Relaxed structures from a DFT study of EtOH adsorbed on β-Si3N4(0001) with 6.0 Si-H and 6.0 NH per nm²

They can include metastable forms and reference structures, such as a clean host or a free molecule. Learned potentials proposed many of the starting structures, and made any amorphous part.

A slab (C2H42N60OSi45), relaxed in r2SCAN+rVV10 with the first 60 atoms held:
150
Lattice="13.1581 0 0 -6.5791 11.3953 0 0 0 29" pbc="T T F"
H 10.907 0.976 5
H 6.859 1.361 5
H 1.971 1.461 5
H 4.328 4.775 5
H 0.28 5.159 5
H 8.55 5.26 5
H -2.251 8.573 5
H 6.859 8.957 5
H 1.971 9.058 5
H 4.546 1.866 5.36
H -0.657 2.727 5.36
H 9.268 3.005 5.359
H -2.033 5.664 5.36
H 5.922 6.525 5.36
H 2.689 6.803 5.359
H 4.546 9.463 5.36
H -0.657 10.323 5.36
H -3.89 10.602 5.359
N 8.772 0 6.197
Si 10.487 0.212 6.197
Si 7.731 1.379 6.197
Si 1.52 2.207 6.197
N -0.203 2.392 6.197
N 4.609 2.426 6.197
N 8.752 2.779 6.197
N 2.193 3.798 6.197
Si 3.908 4.011 6.197
Si 1.152 5.177 6.197
Si 8.099 6.006 6.197
N -1.97 6.225 6.197
N 6.376 6.191 6.197
N 2.173 6.577 6.197
N -4.386 7.597 6.197
Si -2.672 7.809 6.197
Si 7.731 8.975 6.197
Si 1.52 9.804 6.197
N -0.203 9.989 6.197
N 4.609 10.023 6.197
N -4.406 10.375 6.197
N 4.386 0 7.649
N 10.985 1.02 7.649
N 1.97 1.372 7.649
N 6.782 1.406 7.649
Si 5.059 1.591 7.649
Si -1.152 2.42 7.649
Si 9.251 3.586 7.649
N -2.193 3.799 7.649
N 4.406 4.818 7.649
N 0.203 5.205 7.649
N 8.549 5.171 7.649
Si -1.52 5.389 7.649
Si 5.427 6.218 7.649
Si 2.672 7.384 7.649
N 4.386 7.597 7.649
N -2.173 8.617 7.649
N 1.97 8.969 7.649
N 6.782 9.003 7.649
Si 5.059 9.188 7.649
Si -1.152 10.017 7.649
Si -3.908 11.183 7.649
Si 10.488 0.2 9.094
Si 7.739 1.385 9.094
Si 1.509 2.209 9.094
N -0.219 2.391 9.104
N 4.615 2.414 9.103
N 8.761 2.791 9.103
N 2.193 3.797 9.114
Si 3.91 4 9.095
Si 1.162 5.184 9.094
Si 8.088 6.011 9.094
N -1.963 6.21 9.103
N 6.359 6.192 9.105
N 2.182 6.591 9.105
N -4.386 7.598 9.113
Si -2.669 7.798 9.095
Si 7.739 8.985 9.095
Si 1.507 9.807 9.096
N -0.218 9.988 9.1
N 4.616 10.009 9.105
N -4.4 10.389 9.1
N 2.193 11.394 9.113
N 10.963 1.019 10.535
N 1.975 1.383 10.537
N 6.794 1.39 10.534
N 4.383 4.818 10.537
N 0.216 5.185 10.534
N 8.56 5.189 10.533
N -2.187 8.612 10.534
N 1.97 8.986 10.541
N 6.796 8.997 10.539
Si 5.077 1.588 10.566
Si -1.164 2.404 10.566
Si 9.243 3.603 10.565
Si -1.5 5.387 10.566
Si 5.416 6.203 10.569
Si 2.662 7.403 10.571
Si 5.079 9.19 10.571
Si -1.161 10.003 10.565
Si -3.911 11.193 10.566
N -2.192 3.798 10.679
N 4.386 7.599 10.685
N -2.192 11.394 10.658
N 8.705 2.744 11.95
Si 10.471 0.253 12.009
Si 7.701 1.355 12.008
Si 1.555 2.201 12
N -0.148 2.368 11.951
N 4.605 2.479 11.954
Si 3.905 4.039 12.01
Si 1.126 5.146 12.007
Si 8.14 5.997 12.007
N 6.434 6.164 11.953
N -1.972 6.282 11.953
N 2.121 6.539 11.955
Si -2.676 7.844 12.008
Si 7.714 8.951 12.008
Si 1.543 9.8 12.013
N -0.159 9.985 11.957
N 4.601 10.089 11.955
N -4.424 10.329 11.958
N 8.768 0.002 12.167
N 2.197 3.795 12.162
N -4.381 7.595 12.162
H -3.76 10.427 12.722
H 4.645 1.926 12.804
H -0.602 2.706 12.79
H 9.21 2.98 12.794
H -2.034 5.721 12.793
H 5.983 6.503 12.792
H 2.633 6.769 12.797
H 4.535 9.527 12.794
H -0.617 10.409 12.757
H 10.944 1.042 13.17
H 1.966 1.401 13.182
H 6.79 1.383 13.171
H 4.373 4.823 13.176
H 0.21 5.157 13.171
H 8.584 5.193 13.169
H -2.206 8.626 13.172
H 1.991 8.996 13.175
H 6.792 8.963 13.168
H 3.332 0.619 14.035
O 4.181 0.158 14.086
H -0.8 9.599 14.915
H -0.02 11.176 15.145
C -0.802 10.511 15.515
C -2.149 11.19 15.451
H -2.937 10.515 15.805
H 4.42 0.691 16.082
H -0.564 10.241 16.545

A slab (C2H42N60OSi45), relaxed in r2SCAN+rVV10 with the first 60 atoms held:
150
Lattice="13.1581 0 0 -6.5791 11.3953 0 0 0 29" pbc="T T F"
H 10.907 0.976 5
H 6.859 1.361 5
H 1.971 1.461 5
H 4.328 4.775 5
H 0.28 5.159 5
H 8.55 5.26 5
H -2.251 8.573 5
H 6.859 8.957 5
H 1.971 9.058 5
H 4.546 1.866 5.36
H -0.657 2.727 5.36
H 9.268 3.005 5.359
H -2.033 5.664 5.36
H 5.922 6.525 5.36
H 2.689 6.803 5.359
H 4.546 9.463 5.36
H -0.657 10.323 5.36
H -3.89 10.602 5.359
N 8.772 0 6.197
Si 10.487 0.212 6.197
Si 7.731 1.379 6.197
Si 1.52 2.207 6.197
N -0.203 2.392 6.197
N 4.609 2.426 6.197
N 8.752 2.779 6.197
N 2.193 3.798 6.197
Si 3.908 4.011 6.197
Si 1.152 5.177 6.197
Si 8.099 6.006 6.197
N -1.97 6.225 6.197
N 6.376 6.191 6.197
N 2.173 6.577 6.197
N -4.386 7.597 6.197
Si -2.672 7.809 6.197
Si 7.731 8.975 6.197
Si 1.52 9.804 6.197
N -0.203 9.989 6.197
N 4.609 10.023 6.197
N -4.406 10.375 6.197
N 4.386 0 7.649
N 10.985 1.02 7.649
N 1.97 1.372 7.649
N 6.782 1.406 7.649
Si 5.059 1.591 7.649
Si -1.152 2.42 7.649
Si 9.251 3.586 7.649
N -2.193 3.799 7.649
N 4.406 4.818 7.649
N 0.203 5.205 7.649
N 8.549 5.171 7.649
Si -1.52 5.389 7.649
Si 5.427 6.218 7.649
Si 2.672 7.384 7.649
N 4.386 7.597 7.649
N -2.173 8.617 7.649
N 1.97 8.969 7.649
N 6.782 9.003 7.649
Si 5.059 9.188 7.649
Si -1.152 10.017 7.649
Si -3.908 11.183 7.649
N 8.77 -0.001 9.116
Si 10.488 0.2 9.095
Si 7.738 1.385 9.095
Si 1.514 2.211 9.096
N -0.215 2.387 9.104
N 4.613 2.414 9.107
N 8.76 2.79 9.102
N 2.194 3.799 9.107
Si 3.909 4.004 9.093
Si 1.162 5.185 9.092
Si 8.089 6.011 9.094
N -1.962 6.21 9.104
N 6.361 6.192 9.103
N 2.181 6.591 9.105
N -4.385 7.597 9.111
Si -2.667 7.798 9.096
Si 7.74 8.983 9.095
Si 1.507 9.805 9.097
N -0.217 9.988 9.102
N 4.616 10.01 9.105
N -4.403 10.389 9.098
N 10.964 1.018 10.535
N 2.001 1.393 10.538
N 6.794 1.394 10.543
N 4.372 4.834 10.529
N 0.216 5.179 10.531
N 8.559 5.187 10.533
N -2.187 8.61 10.537
N 1.973 8.985 10.541
N 6.798 8.989 10.537
Si 5.075 1.58 10.564
Si -1.161 2.403 10.565
Si 9.246 3.603 10.563
Si -1.5 5.386 10.566
Si 5.417 6.208 10.567
Si 2.664 7.401 10.571
Si 5.084 9.19 10.57
Si -1.159 9.998 10.569
Si -3.912 11.189 10.565
N -2.192 11.39 10.647
N -2.191 3.796 10.675
N 4.387 7.602 10.685
N -0.146 2.363 11.948
N 8.71 2.741 11.949
Si 10.483 0.248 12.009
Si 7.726 1.34 12.001
Si 1.557 2.183 12.013
N 4.626 2.469 11.989
Si 3.899 4.041 11.997
Si 1.13 5.134 11.999
Si 8.142 5.998 12.006
N 6.433 6.157 11.952
N -1.972 6.278 11.952
N 2.124 6.53 11.952
Si -2.673 7.844 12.015
Si 7.718 8.954 12.009
Si 1.542 9.791 12.015
N -0.156 9.986 11.96
N 4.615 10.087 11.957
N -4.432 10.335 11.955
N 2.204 3.782 12.141
N -4.381 7.595 12.159
N 2.201 11.386 12.166
H 5.359 2.401 12.69
H -3.811 10.499 12.747
H -0.609 2.647 12.801
H 9.228 2.968 12.788
H -2.011 5.725 12.797
H 5.989 6.524 12.784
H 2.603 6.786 12.805
H 4.557 9.527 12.797
H -0.635 10.347 12.783
H 4.159 0.793 13.245
H 10.949 1.04 13.171
H 1.968 1.389 13.187
H 6.817 1.38 13.174
H 4.402 4.792 13.169
H 0.224 5.138 13.17
H 8.585 5.191 13.167
H -2.196 8.614 13.179
H 1.994 8.988 13.175
H 6.794 8.96 13.167
O 4.306 0.012 13.807
H 3.921 2.468 14.971
C 3.856 0.318 15.127
H 2.76 0.272 15.167
C 4.34 1.674 15.596
H 5.429 1.733 15.55
H -2.334 10.917 15.764
H 4.025 1.861 16.624

A slab (C2H42N60OSi45), relaxed in r2SCAN+rVV10 with the first 60 atoms held:
150
Lattice="13.1581 0 0 -6.5791 11.3953 0 0 0 29" pbc="T T F"
H 10.907 0.976 5
H 6.859 1.361 5
H 1.971 1.461 5
H 4.328 4.775 5
H 0.28 5.159 5
H 8.55 5.26 5
H -2.251 8.573 5
H 6.859 8.957 5
H 1.971 9.058 5
H 4.546 1.866 5.36
H -0.657 2.727 5.36
H 9.268 3.005 5.359
H -2.033 5.664 5.36
H 5.922 6.525 5.36
H 2.689 6.803 5.359
H 4.546 9.463 5.36
H -0.657 10.323 5.36
H -3.89 10.602 5.359
N 8.772 0 6.197
Si 10.487 0.212 6.197
Si 7.731 1.379 6.197
Si 1.52 2.207 6.197
N -0.203 2.392 6.197
N 4.609 2.426 6.197
N 8.752 2.779 6.197
N 2.193 3.798 6.197
Si 3.908 4.011 6.197
Si 1.152 5.177 6.197
Si 8.099 6.006 6.197
N -1.97 6.225 6.197
N 6.376 6.191 6.197
N 2.173 6.577 6.197
N -4.386 7.597 6.197
Si -2.672 7.809 6.197
Si 7.731 8.975 6.197
Si 1.52 9.804 6.197
N -0.203 9.989 6.197
N 4.609 10.023 6.197
N -4.406 10.375 6.197
N 4.386 0 7.649
N 10.985 1.02 7.649
N 1.97 1.372 7.649
N 6.782 1.406 7.649
Si 5.059 1.591 7.649
Si -1.152 2.42 7.649
Si 9.251 3.586 7.649
N -2.193 3.799 7.649
N 4.406 4.818 7.649
N 0.203 5.205 7.649
N 8.549 5.171 7.649
Si -1.52 5.389 7.649
Si 5.427 6.218 7.649
Si 2.672 7.384 7.649
N 4.386 7.597 7.649
N -2.173 8.617 7.649
N 1.97 8.969 7.649
N 6.782 9.003 7.649
Si 5.059 9.188 7.649
Si -1.152 10.017 7.649
Si -3.908 11.183 7.649
N 8.773 0.001 9.112
Si 10.49 0.2 9.096
Si 7.741 1.386 9.094
Si 1.508 2.212 9.094
N -0.22 2.393 9.105
N 4.617 2.414 9.103
N 8.761 2.792 9.104
N 2.194 3.799 9.113
Si 3.91 4 9.094
Si 1.159 5.185 9.095
Si 8.086 6.009 9.095
N -1.964 6.21 9.104
N 6.361 6.189 9.099
N 2.181 6.588 9.104
N -4.387 7.597 9.114
Si -2.67 7.798 9.095
Si 7.739 8.984 9.095
Si 1.51 9.809 9.095
N -0.218 9.99 9.103
N 4.617 10.011 9.101
N -4.397 10.389 9.103
N 10.97 1.011 10.541
N 1.982 1.393 10.534
N 6.794 1.389 10.534
N 4.391 4.819 10.535
N 0.213 5.184 10.537
N 8.55 5.187 10.538
N -2.196 8.618 10.534
N 1.98 8.988 10.534
N 6.793 8.995 10.535
Si 5.08 1.589 10.565
Si -1.163 2.402 10.571
Si 9.239 3.603 10.571
Si -1.502 5.387 10.569
Si 5.42 6.21 10.564
Si 2.667 7.403 10.566
Si 5.075 9.187 10.567
Si -1.162 10.002 10.567
Si -3.914 11.202 10.566
N 4.387 0.001 10.679
N 10.963 3.797 10.685
N 4.387 7.598 10.658
Si 10.479 0.236 12.014
Si 7.703 1.346 12.008
Si 1.559 2.2 12.006
N -0.145 2.365 11.955
N 4.602 2.488 11.951
N 8.698 2.741 11.955
Si 3.893 4.046 11.998
Si 1.127 5.16 12.01
Si 8.127 6.003 12.008
N 6.425 6.195 11.953
N -1.979 6.289 11.953
N 2.127 6.548 11.954
Si -2.686 7.85 12.008
Si 7.702 8.958 12.008
Si 1.558 9.793 12.009
N -0.148 9.964 11.951
N 4.591 10.065 11.96
N -4.452 10.345 11.952
N 2.193 3.804 12.159
N -4.39 7.603 12.168
N 2.193 11.393 12.163
H 6.002 6.713 12.72
H 4.537 1.927 12.79
H -0.601 2.687 12.798
H 9.218 2.964 12.794
H -2.05 5.726 12.791
H 2.528 6.898 12.817
H 4.467 9.459 12.766
H -0.605 10.282 12.795
H -3.938 10.574 12.793
H 10.95 1.029 13.174
H 2.009 1.403 13.171
H 6.784 1.361 13.169
H 4.379 4.802 13.181
H 0.216 5.178 13.177
H 8.579 5.199 13.167
H -2.211 8.636 13.17
H 1.994 8.993 13.174
H 6.789 8.985 13.17
H 4.36 6.387 13.948
O 4.466 7.341 14.081
H 7.079 7.205 14.867
H 6.223 5.757 15.424
C 5.011 7.546 15.39
H 5.134 8.626 15.484
C 6.335 6.834 15.575
H 4.287 7.226 16.148
H 6.717 6.993 16.586
